Simulation summary

rhombohedral SnSi₄C₃Ge₂ in R3m, No. 160, at 4 gigapascals / DFT-LDA / calculated electronic band gap 0.00 eV